Computed values

Within r2SCAN+rVV10, the reaction [CH3S]* + Mo(CO)6 → [CH3S]Mo(CO)5* + CO at a full inhibitor layer of methanethiol (bound by MeSH → CH3S* + ½ H2; 7.8 per nm²), less one molecule per cell, on bare molybdenum(110) (supercell area of 1.54 nm²) (remark: not checked against measurements; the top may be a constrained point on the way into the layer) is found to have an E$_{TS}$ − E(separated reactants) of 0.59 eV.

Within ωB97M(2)//PBE0-D3(BJ), the gas-phase reaction Ti(NEtMe)4 + SiH4 → TiH(NEtMe)3 + SiH3(NEtMe) (remark: not checked against measurements) is found to have a reaction enthalpy change, ΔH$_{rxn}$ (298 K) of 56.3 kJ mol⁻¹.

Within scalar-relativistic LDA, an isolated neutral Rb–Lu atom pair (lowest state found, head-on (180° c.m. scattering), c.m. energies) (remark: not checked against measurements) is found to have a minimum interatomic separation R$_{min}$ in a collision at 1 eV of 2.457 Å, a minimum interatomic separation R$_{min}$ in a collision at 3 eV of 2.154 Å, a minimum interatomic separation R$_{min}$ in a collision at 10 eV of 1.806 Å, a minimum interatomic separation R$_{min}$ in a collision at 30 eV of 1.497 Å, a minimum interatomic separation R$_{min}$ in a collision at 100 eV of 1.182 Å and a minimum interatomic separation R$_{min}$ in a collision at 300 eV of 0.925 Å.

Within PBEsol on HSE06 geometries, a silver substitutional in diamond cubic silicon [Fd-3m, #227] (charge -1, spin 1, about C3v symmetry, nucleus: Si with 4 Si at 2.32 to 2.36 Å, 3.82 Å from the atom with the most spin, mean of 3 alike) (remark: the ground state is unsure; the isotropic part lacks core polarization) is found to have an isotropic hyperfine constant a(²⁹Si) of -5.37 MHz and a ²⁹Si anisotropic hyperfine parameter b (with A∥ = a + 2b) of -1.22 MHz.

Within rev-vdW-DF2, Al(N(CH$_{3}$)$_{2}$)2F → Al(N(CH$_{3}$)$_{2}$)F + N(CH$_{3}$)$_{2}$ (all species adsorbed, Al$_{3}$Ta(110), Al termination) is found to have a length of the breaking Al-N bond in the transition state of 2.76 Å, a transition-state imaginary-mode wavenumber with immobile slab atoms, sign dropped of 184 cm⁻¹, a net Bader charge of the adsorbate at the transition state of -1.16 e and a change in forward activation energy on including zero-point energy of -0.02 eV.

Within HSE06 on r2SCAN+rVV10 geometries, a slab model of the tetragonal ZrO$_{2}$ (100) surface (P42/nmc, free-standing, 4 cation layers) (clean slab, indexed to a 3.6 × 3.6 × 5.2 Å bulk cell) (remark: not checked against measurements) is found to have a parent bulk phase energy with the monoclinic (P21/c) bulk set to zero of 95.3 meV per cation.

Within r2SCAN on r2SCAN+rVV10 geometries, the reaction Si-C + H2O → Si-OH + H-C of one molecule with one Si-C bond in H-free a-SiO_xC_y with 9 at.% C (cell composition Si$_{42}$C$_{10}$O$_{64}$) (for cleavage of one typical Si–C bond of length 1.89 Å, Si center bound to 3 O and 1 C, departing C bound to 4 Si, angles at C of 107°, 114° and 117° to the bond) (remark: the same calculation in r2SCAN+rVV10 missed its lab check on reaction energies; the glass is a bond-switching model) is found to have a ΔE$_{r}$ with respect to the isolated gas molecule and the empty glass host (exothermic if < 0) of 0.96 eV.

Within r2SCAN+rVV10, HfCl4 adsorbed on a full inhibitor layer of benzotriazole (bound by benzotriazole + OH* → C6H4N3* + H2O; 2.1 per nm²), less one molecule per cell, on amorphous SiO2 with 4.1 OH per nm² (1.45 nm² cell) (remark: one patch of a glass that a learned potential made; the reference layer relaxed to a lower form; the slab has a lower form) is found to have a d$_{min}$(Cl_molecule–H_surface) of 2.26 Å, a smallest separation between an Hf atom of the molecule and an N atom of an inhibitor of 2.56 Å, a d$_{min}$(Hf_molecule–O_surface) of 2.27 Å, a vertical distance of the precursor's Hf above the undisturbed layer's highest heavy atom of -0.3 Å and a net Bader charge on the adsorbed molecule of -0.07 e.

C2 adsorbed on Si-terminated NbSi2(10-12) was studied in r2SCAN+rVV10//rev-vdW-DF2 (remark: the same calculation in rev-vdW-DF2 missed its lab check), where its formation energy referenced to gas-phase CH$_{4}$ and H$_{2}$ equals 3.63 eV.

An O atom (neighbours Ga at 1.88 Å (which has 4 O), Zn at 2.00 Å (4 O), Zn at 2.13 Å (4 O), In at 2.26 Å (4 O); 3.31 Å from the defect) at an O vacancy (charge +1; the missing O was bonded to 2 In and 1 Ga; nearest metals In at 1.9 Å, In at 2.2 Å, Ga at 2.9 Å, Ga at 3.2 Å and Zn at 3.2 Å) in reduced-density amorphous InGaZnO$_{4}$ (ρ = 5.53 g cm⁻³) was studied in LAK on r2SCAN geometries (remark: not checked against measurements; a learned potential made the glass; this form is never the stable one in HSE06), where its ¹⁷O isotropic hyperfine coupling constant equals -49.8 MHz, its principal ¹⁷O HFCC (smallest in magnitude) equals -38.4 MHz, its oxygen-17 principal hyperfine parameter A of intermediate magnitude equals -38.6 MHz and its principal ¹⁷O HFCC (largest in magnitude) equals -72.3 MHz.

The recoil ejection of GeCl from the surface of slab of Si$_{0.5}$Ge$_{0.5}$(100)-(2×1) with one Cl at each end of every surface dimer (kick along the outward normal to the group GeCl as a whole, which has 1 Ge-Ge and 2 Ge-Si bonds to the surface and whose Ge lies 2.07 Å below the highest atom, 1.22 nm² cell at 0 K, one trajectory after a recoil of 7.664 eV) was studied in r2SCAN molecular dynamics, where its m(GeCl) within the atomic spheres at t = 156.27 fs equals 0.20 μB and its m(GeCl) within the atomic spheres at t = 192.04 fs equals 0.26 μB.

Pb on Hf's site in HfZrO4 [P-1] (an ordered alloy, with the pure elements as reservoirs) was studied in r2SCAN with HSE06 band edges (remark: not checked against measurements), where its ΔH$_{f}$ (E$_{F}$ = E$_{VBM}$ + E$_{g}$/2) equals 8.96 eV and its preferred defect charge q with the electron chemical potential at mid-gap equals 0.00 e.

Within CCSD(T)//ωB97X-D3(BJ), the unimolecular gas-phase decomposition of C$_{3}$F$_{3}$ to CF$_{2}$ + C$_{2}$F (parent molecule: trifluoropropargyl radical) (remark: not checked against measurements) is found to have a bond dissociation energy at 0 K of 3.94 eV.

the reaction Ni(tmeda)Cl2* + Si* → Ni(tmeda)Cl* + SiCl* on Ni/Si-terminated NiSi(111) (tmeda: tetramethylethylenediamine) was studied in r2SCAN+rVV10//rev-vdW-DF2 (remark: the same calculation in rev-vdW-DF2 missed its lab check; the surface itself rearranges; a much lower path may exist; only an estimate, as no saddle converged; further bonds break past the saddle), where its activation barrier from reactants adsorbed at infinite separation equals 1.82 eV.

Within transition-state theory on rev-vdW-DF2//r2SCAN+rVV10, the reaction Mg (adatom) + Ga (top layer) → Mg (top layer) + Ga (adatom) (an adatom's exchange into the top layer) on unpassivated clean GaN(11-20) surface (surface supercell of 1.14 nm²) (remark: not checked against measurements) is found to have a log10 of the rate constant in s⁻¹ at 700 °C of 9.5, a log10 of the rate constant in s⁻¹ at 900 °C of 10.0 and a log10 of the rate constant in s⁻¹ at 1100 °C of 10.4.

Migration of the oxygen interstitial in pentatitanium trisilicide [P6$_{3}$/mcm, #193] (along [001], where transport is fastest, 1 bar O$_{2}$ atmosphere, treated as an ideal dilute solution without compound formation) was studied in RPBE + harmonic transition-state theory on rescaled r2SCAN geometries and vibrations (remark: not checked against measurements; beyond the dilute limit, so only a formal value), where its common logarithm of the permeability coefficient in atoms per metre per second at 100 °C equals 51.9, its common logarithm of the permeability coefficient in atoms per metre per second at 400 °C equals 36.4 and its common logarithm of the permeability coefficient in atoms per metre per second at 800 °C equals 29.2.

An O atom (neighbours Ga at 1.82 Å (which has 4 O), Zn at 2.01 Å (5 O), In at 2.10 Å (6 O)) in a-In–Ga–Zn–O with cation ratio In:Ga:Zn = 1:2:1 (sample 3, generated by quenching, no defect introduced, smeared by 1 eV, energy axis anchored to the peak position measured for ZnO) was studied in r2SCAN with half a core hole (remark: such values missed their lab check; a learned potential made the glass), where its rising-edge energy at 0.25 Mb in the O K-edge absorption spectrum equals 531.85 eV, its O K-edge XAS centroid (528–548 eV) equals 538.93 eV, its O K-edge NEXAFS peak position (1st of 3) equals 536.0 eV, its energy of the 2nd of 3 maxima in the oxygen K-edge X-ray absorption spectrum equals 538.1 eV and its energy of the 3rd of 3 absorption maxima at the oxygen K edge equals 540.1 eV.

The complex formed by a substitutional chlorine impurity at the carbon site and a hydrogen interstitial defect in 4H-silicon carbide (4H polytype, charge 0, on the C site with 4 Si at 1.88 to 1.90 Å, atom: Cl with 4 Si at 2.21 to 2.61 Å, part of the defect) was studied in PBEsol ΔSCF on r2SCAN geometries (remark: such values missed their lab check, which had only other elements), where its Cl 2p BE shift referenced to the chlorine-on-carbon defect with charge +3 equals -1.84 eV.

an isolated pair of neutral Ni and As atoms (lowest electronic state found, spin-unrestricted) was studied in scalar-relativistic r2SCAN, where its net number of unpaired electrons at 1.2 Å equals 3, its net number of unpaired electrons at 1.3 Å equals 3, its net number of unpaired electrons at 1.4 Å equals 1, its net number of unpaired electrons at 1.5 Å equals 1, its net number of unpaired electrons at 1.6 Å equals 1 and its net number of unpaired electrons at 1.8 Å equals 1.

the aqueous cleavage of the Si-Br bond of Si(SiH3)3-Br (a cluster model of silicon after a halogen's etch) by water (helped by F⁻) (with 3 extra explicit water molecules and 1 M etchant, via an associative route) was studied in ωB97M-V/SMD//B3LYP-D4 (remark: this method missed its lab check; no saddle was found, so a constrained structure stands in for it; in ωB97M-V/SMD it lies below a neighboring minimum, so is no barrier from that side), where its Gibbs energy of activation Δ‡G for TS1 measured from the isolated reactants (formation of the Si-O bond, 25 °C) equals 22.9 kJ mol⁻¹.

gaseous Al2(tmeda)(Me)6 (from the crystal with space group P21/c, 2 formula units per primitive cell) was studied in rev-vdW-DF2, where its μ equals 0.99 D, its lowest harmonic wavenumber equals 10 cm⁻¹, its average Al-C bond distance equals 1.990 Å and its average Al-N bond distance equals 2.120 Å.

defect-free O site near the all-amorphous interface of Al$_{2}$O$_{3}$ on InGa$_{3}$Zn$_{2}$O$_{8}$ (1.1 Å into the amorphous InGa3Zn2O8 from interface 1, total charge +1, reaction: O-H → H on another O, sought towards the channel's middle) was studied in DFT (r2SCAN) (remark: one path at one site in one model; an end point may not be fully relaxed; not checked against measurements), where its E$_{a}$ (forward) equals 0.03 eV, its reverse energy barrier equals 0.03 eV and its reaction energy equals 0.00 eV.

a free-standing (101) film of 8 cation layers cut from polar orthorhombic (Pca21) HfO2 (polar axis c, with 3 × (O replaced by 2 F) on each face per 36 Å² cell) was studied in one-shot HSE06 on r2SCAN+rVV10 orbitals and geometries (remark: this method missed its lab check; it may have no barrier to the lower form; only metastable; the k-mesh can miss a band edge), where its IE from the bulk valence band edge (P⁺ face) equals 9.64 eV and its bulk-referenced ionization potential of the negatively polarized surface equals 11.22 eV.

Within optB88-vdW//rev-vdW-DF2, AlI* + H* → Al* + HI* on the Cu(111) surface (remark: this method puts whole depositions too far uphill) is found to have a reaction energy at infinite separation of the adsorbed species of 1.80 eV.

Within rev-vdW-DF2, SiMe3(NMe2) adsorbed on TiN(111), with a full layer of NH in the places of the next N (undissociated, 1.08 molecules/nm²) (remark: not checked against measurements; an idealized termination) is found to have a ΔE$_{ads}$ (negative means binding) of -0.59 eV.

Within hybrid DFT (HSE06), a near-interface O vacancy with added NH, for a-Al$_{2}$O$_{3}$ on a-InGaZnO$_{4}$ (5.1 Å deep in a-Al$_{2}$O$_{3}$, measured from interface 1) (remark: one site in one model) is found to have a total spin magnetic moment (q = +2) of 0.00 μB.

Within PBE0-D3(BJ)//ωB97X-D3(BJ), the gas-phase oxidative addition Rh(C2H4)(acac) + SiH2Cl2 → Rh(SiH2Cl)(C2H4)(acac)Cl (acac: acetylacetonate) (remark: the same calculation in ωB97M-V missed its lab check on transition metals' reaction enthalpies; the bond is only partly broken in the product) is found to have an enthalpy change from reactants to products at 298 K of -125.8 kJ mol⁻¹.

t-phase ZrO$_{2}$ (P42/nmc) with 18.8% La (cation-site basis) and 4.69% compensating O vacancies (O-site basis) (σ = 0, single SQS configuration, Zr$_{26}$La$_{6}$O$_{61}$) was studied in r2SCAN+rVV10 (remark: not checked against measurements; the tetragonal cell is distorted, and is tetragonal only on average; nearer to cubic than to tetragonal), where its polycrystalline bulk modulus in the Hill approximation equals 185 GPa and its shear modulus G (VRH) equals 78 GPa.

Al on Si's site next to C on Si's site in beta-Si3N4 [P63/m] (charge -1, atom: Al with 4 N at 1.83 to 1.86 Å, part of the defect) was studied in r2SCAN ΔSCF (remark: such values missed their lab check, which had only other elements), where its Al 2p BE shift referenced to the aluminum-on-silicon defect with charge -1 equals 0.14 eV, its initial-state component of the Al 2p XPS chemical shift, referenced to aluminum substituting for silicon in the -1 charge state equals 0.15 eV and its Al 2p XPS shift due to final-state effects (referenced to aluminum substituting for silicon in the -1 charge state) equals -0.01 eV.

Within r2SCAN ΔSCF on r2SCAN+rVV10 geometries, a surface O atom (bonded to H and 2 La, and to Hf of the adsorbate; 0.1 Å above the adsorbate-free surface's top heavy atom) beside the adsorbed product of the step O-H* + Hf(NMe2)4 → O-Hf(NMe2)3* + HNMe2 on hydroxylated hexagonal La$_{2}$O$_{3}$(0001) (10.0 OH/nm²) (adsorbate coverage of 0.83 per nm²) (remark: its lab check passed, but had no case like this; one of several forms of this termination; the surface is metastable, as it has a lower form; the substrate's O line converged slowly; the product may have lower forms; a little less sure, as it converged slowly) is found to have a XPS chemical shift of O 1s from the substrate component of 2.76 eV and a ΔBE_final(O 1s) vs. substrate peak of 1.34 eV.

monolayer HfS2 on a polar monolayer of CuInP2S6 (√3×√3 on 1×1 cells, rotated by 30°, the polar layer strained to fit, the polar layer's dipole away from HfS2, which lies on its side without the Cu) was studied in optB86b-vdW (remark: not checked against measurements), where its VBM energy with the top-side vacuum level set to zero equals -6.488 eV and its energy of the conduction band bottom with the top-side vacuum level set to zero equals -5.315 eV.

Within a collision-limit estimate on r2SCAN-D4//PBE0-D3(BJ), the gas-phase reaction Cu(acac)(PH3) → Cu(acac) + PH3 (acac: acetylacetonato) (remark: not checked against measurements) is found to have a log10 of the upper limit to the high-pressure-limit rate constant (s⁻¹) at 200 °C of -1.3, a log10 of the upper limit to the high-pressure-limit rate constant (s⁻¹) at 300 °C of 1.8 and a log10 of the upper limit to the high-pressure-limit rate constant (s⁻¹) at 400 °C of 4.0.